DFT results

Formula & Space group & Case & Method & Remark & Result \\
\hline
SrAg3Se3 & R-3 & neutral Sr interstitial, 28-atom cell, from the pure elements & r²SCAN+SOC & doubtful: it includes the strain energy of another functional's geometry & ΔEf -5.7 eV \\
monoclinic yttrium rhodium platinum boride YRh2PtB & P2/m & Hf dopant on an Y site (Hf(Y)), 1 of 6 replaced & HSEsol & - & DOS near EF (about ±0.4 eV) 0.254 states/eV per atom \\
tetragonal scandium zirconium nitride ScZr4N4(001) surface & I4/m & 9.1 Å thick layer & r²SCAN+SOC & - & E_vac − EF 2.6 eV \\
orthorhombic yttrium copper oxide YCuO3(010) surface & Pbcm & 18.2 Å thick layer & hybrid DFT (HSE06) & - & surface energy σ 1.1 J m⁻² \\
orthorhombic rubidium copper titanium telluride Rb2Cu2TiTe4 & C222 & Mn dopant on a Cu site (Mn(Cu)) (site 2 of 2), 1 of 8 replaced & DFT (PBEsol) & - & net magnetic moment of the simulation cell (spin only) 4 Bohr magnetons; largest on-site spin moment 3.656 Bohr magnetons \\
copper tin bromide Cu2SnBr6 & - & neutral Cu on the Sn site (Cu(Sn)) in a sheet, 36-site supercell & HISS & doubtful & computed largest energy gap near the Fermi level 0.855 eV \\
tetragonal La-Sc-Ga compound LaScGa6 & P4/mmm & In dopant on a Ga site (In(Ga)) (next to 8 Ga and 4 La), 1 of 24 replaced & DFT (PBEsol) & - & DOS near EF (about ±0.4 eV) 0.444 states/eV per atom \\
hexagonal ordered Zn0.75Hg0.25S & P6_3mc & - & DFT (LDA) & doubtful: it includes the strain energy of another functional's geometry & ΔHf -0.7 eV atom⁻¹ \\
monoclinic Nb-W-Mo compound Nb2W2Mo3(100) surface & C2/m & 5.0 Å thick layer & vdW-DF-cx & doubtful: it includes the strain energy of another functional's geometry & surface energy σ 3.6 J m⁻² \\
monoclinic Ga3InN3As & Cm & P dopant on a N site (P(N)) (next to 3 Ga and 1 In), 1 of 12 replaced & DFT (r2SCAN) & - & substitution energy E_sub -0.2 eV \\
monoclinic Zn2Si3O8 & C2/m & neutral vacant O site (Va(O)) (next to 3 Si and 1 Zn), 39-site supercell & DD-r²SCANH & - & computed largest energy gap near the Fermi level 5.580 eV; computed HOMO-LUMO energy gap ΔEHL 5.580 eV \\
hexagonal La-Zr-Ni-Ga compound LaZrNi4Ga2 & P-6m2 & Sn dopant on a Ga site (Sn(Ga)), 1 of 8 replaced & hybrid DFT (HSE06) & - & substitution energy E_sub 0.2 eV \\